Ta6Cr5Mn (Immm), (0 0 1) slab, 6.5 Å film by HSE06 hybrid DFT → magnetic moment 0.93 μB per atom
TiNi5 (Cmmm) by r2SCAN meta-GGA → density 8.533 g/cm³, mean distance to the nearest neighbour 2.471 Å, mean distance from Ti to its 12 nearest neighbours 2.512 Å
Cu2ZnSiSe4 (Pmn2_1) by DFT-LDA → theoretical widest gap near the Fermi level 0.344 eV, theoretical gap between filled and empty levels 0.344 eV; vs measured: band gap = 2.2 eV (wurtz-stannite, 300 K, indirect)
CaIr2O6 (P-31m) by MACE-MPA-0 (machine-learned potential) → elastic constant C44 27.21 GPa, Poisson's ratio (Hill average) 0.344, longitudinal speed of sound in a polycrystal 4.306 km/s, transverse speed of sound in a polycrystal 2.101 km/s, elastic Debye temperature 294.5 K